Computed values

r²SCAN+rVV10 run on Ca3Ba3As4P2 (space group P-62m) finished: V/N = 30.3 Å³ per atom
r²SCAN+rVV10 shifted to the HSE06 gap run on GdNaPo2 (space group R-3m) finished: RI (long-wavelength limit) = 2.85, ε_inf = 8.11, n(589 nm) = 3.53, long-wavelength birefringence = 0.224, Δn at 589 nm = 0.569, optical absorption edge at 1 μm⁻¹ (direct transitions only) = 1.81 eV
r²SCAN run on MnFe2ZnC (space group P4/mmm) finished: C 2p orbital occupancy per atom = 3.6, normalized first moment of the occupied C 2p projected density of states about EF = -5.19 eV
r²SCAN run on Ga2RhMg (space group Cmcm) finished: shortest Rh–Ga distance = 2.56 angstrom, shortest Mg–Rh distance = 2.69 angstrom
r²SCAN shifted to the HSE06 gap run on Mg2ScO6P (space group C2/c) finished: RI (long-wavelength limit) = 1.70, ε_inf = 2.89, n(589 nm) = 1.72, long-wavelength birefringence = 0.088, Δn at 589 nm = 0.094, constringence = 55
r²SCAN run on IrTiSr (space group P4/nmm) finished: Ti quadrupolar coupling magnitude = 16.4 MHz, highest Ti NQR frequency = 3.52 MHz
r²SCAN+rVV10 run on HfGeS3 (space group Pnma) finished: modulus of rigidity (G) = 18.2 GPa, Young modulus = 45.0 GPa, Poisson's ratio = 0.23, calculated density = 5.02 g/cm^3, bulk modulus of elasticity = 24.4 GPa, universal elastic anisotropy index = 2.3
HSE06 run on Tl(NO3)3·3H2O (space group R-3) finished: theoretical smallest direct gap = 4.16 eV, theoretical band-gap energy (incl. SOC) = 4.17 eV, theoretical direct gap Eg,dir with spin-orbit coupling included = 4.17 eV